First-principles data

Crystal	Space group	System	Functional	Remark	Result
monoclinic Ga2O3	-	indium–vacancy complex (InGa–VO), charge +1, spin 1/2, on the Ga site with 4 O at a mean 1.84 Å and the O site with 3 Ga at a mean 1.91 Å, about Cs symmetry, nucleus: O with 4 Ga at 1.92 to 2.08 Å, 3.99 Å from the atom with the most spin	PBEsol on HSE06 geometries	this charge is never the stable one; the sign means little, as η is near 1	e²qQ/h for ¹⁷O -2.36 MHz
HfO2	Pca21	F on O's site next to Ti on Hf's site, charge 0, spin 1/2, on the O site with 3 Hf at a mean 2.10 Å, about C1 symmetry, nucleus: O with 1 Ti at 2.10 Å and 3 Hf at 2.12 to 2.23 Å, 2.1 Å from the atom with the most spin	r2SCAN on HSE06 geometries	the electron may be partly the host's own	e²qQ/h for ¹⁷O -0.97 MHz; spin density integrated over the atom's Voronoi cell 0.017 electrons
alpha-quartz GeO2	P3121	Hf on Ge's site next to interstitial H, charge 0, spin 1/2, about C1 symmetry, nucleus: O with 1 Ge at 1.72 Å and 1 Hf at 1.93 Å, 3.38 Å from the atom with the most spin	r2SCAN on HSE06 geometries	this charge is never the stable one	e²qQ/h for ¹⁷O -5.34 MHz; spin density integrated over the atom's Voronoi cell 0.024 electrons
monoclinic ZrO2	P21/c	Al on Zr's site next to a vacancy of O, charge 0, spin 1/2, on the O site with 3 Zr at a mean 2.09 Å, about C1 symmetry, nucleus: O with 4 Zr at 2.16 to 2.28 Å, 2.23 Å from the atom with the most spin	r2SCAN on HSE06 geometries	-	e²qQ/h for ¹⁷O -0.54 MHz; spin density integrated over the atom's Voronoi cell 0.011 electrons